Computed values

compound  symmetry  system  theory  net spin moment of the cell [μB]  largest spin moment on one atom [μB]
MgZn2O3  Pmn21  neutral Mg vacancy, 48-atom cell  mBEEF  2.001  0.278
cubic Ba2AlTaO6  #225  tungsten at the tantalum position, 1 in 4  TASK  0.997  0.853
aureolin (K3CoN6O12)  -  neutral nitrogen vacancy, 44-atom cell  r2SCAN  1  0.359
monoclinic Sr2ZnTeO6  #12  silver at the zinc position, 1 in 4  LMBJ  1  0.563